{"formula": "WAlO4", "sg": "C2/m", "case": "n-type carriers", "xc": "HSE06 with spin–orbit coupling", "Seebeck coefficient at 600 K and a carrier concentration of 1e+18 cm⁻³ [uV/K]": -785, "Seebeck coefficient at 600 K and a carrier concentration of 1e+19 cm⁻³ [uV/K]": -587, "Seebeck coefficient at 600 K and a carrier concentration of 1e+20 cm⁻³ [uV/K]": -388, "Seebeck coefficient at 600 K and a carrier concentration of 1e+21 cm⁻³ [uV/K]": -190}
{"formula": "Mn2ScC2", "sg": "Fddd", "case": "Sc 2p XPS peak, reference: scandium, in space group 194", "xc": "r2SCAN", "E_B referred to the Fermi level [eV]": 398.65, "BE shift [eV]": 0.35, "core-level shift in the initial-state approximation [eV]": 0.06, "core-level shift due to final-state effects [eV]": 0.29}